DFT results

Task: estimate the HSE06 result for AlF3 (space group Im-3).
Answer: calculated least direct gap 10.41 eV and calculated band gap with spin-orbit coupling 10.41 eV
Experiment gives AlF3 (R-3c) a band gap of 11.0 eV (approximate value).

Task: estimate the r²SCAN result for InAu6Y (space group C2/m).
Answer: elastic constant (C11) 169 GPa, elastic constant (C12) 106 GPa, elastic constant (C13) 95.8 GPa, elastic constant (C22) 122 GPa, elastic constant (C23) 107 GPa and elastic constant (C33) 154 GPa

Q: What does r²SCAN give for V2Mg2O7 (space group C2/c)?
A: The quadrupole coupling size (V) is 4.02 MHz and the highest NQR line (V) is 0.838 MHz.

Task: estimate the r²SCAN result for ordered Ba0.2Sr0.4Ca0.4F2 (space group I4/mmm).
Answer: bulk over shear modulus 2.25, longitudinal sound speed 5.43 km/s, transverse sound speed 2.87 km/s, mean sound speed 3.21 km/s, Debye temperature 381 K and minimum lattice thermal conductivity 0.99 W/(m K)

Task: estimate the r2SCAN+rVV10 result for K3BiNp2Se6 (space group C2/m).
Answer: energy of formation -1.51 eV per atom

Task: estimate the r²SCAN result for Co2FeMnP2 (space group Pmc21).
Answer: electrons per atom (filled shells, P 3p) 3.8 and band centre from the Fermi level (filled shells, P 3p) -5.66 eV

Task: estimate the r²SCAN result for AlZnHf (space group P-6m2).
Answer: states at the Fermi level 0.31 per eV per atom

Task: estimate the r²SCAN result for SnPd2Ca2 (space group C2/c).
Answer: electrons per atom (filled shells, Pd 4d) 9.5, band centre from the Fermi level (filled shells, Pd 4d) -3.10 eV, electrons per atom (filled shells, Sn 5s) 1.6, band centre from the Fermi level (filled shells, Sn 5s) -7.55 eV, electrons per atom (filled shells, Sn 5p) 3.5 and band centre from the Fermi level (filled shells, Sn 5p) -2.61 eV